the reactant complex of the gas-phase protolysis NiCl2 + HBr → NiBrCl + HCl, triplet by ωB97X-D3(BJ) → r_Ni–Cl (bond cleaved in the reaction) 2.12 angstrom, MBO of the Ni–Cl bond that breaks in the reaction 0.99, r_H–Br (bond cleaved in the reaction) 1.43 angstrom, MBO of the H–Br bond that breaks in the reaction 0.95, d(Ni–Br) for the bond formed by the reaction 2.53 angstrom, Mayer bond order (MBO) of the Ni–Br bond created during the reaction 0.42
homogeneous gas reaction in which NiCl$_2$ and GeH$_4$ swap ligands to yield NiHCl and GeH$_3$Cl by ωB97X-D3(BJ) → d(Ni-Cl) for the reacting bond of reactant 1 2.07 angstrom, Mayer bond order in reactant 1 of the Ni–Cl bond involved in the reaction 1.15, Hirshfeld atomic charge on nickel in reactant 1 0.41 e, length of the germanium–hydrogen bond that reacts in the second reactant 1.53 angstrom, MBO of the reacting Ge–H bond in reactant 2 0.96, Ge Hirshfeld charge (reactant 2) 0.24 e